Computed values

tetragonal ordered Mg₀.₅Cd₀.₅O [P4̄m2, No. 115] was studied in RPBE, where its ΔH_mix relative to CdO (F4̄3m) and MgO (F4̄3m) equals 11.20 meV atom⁻¹.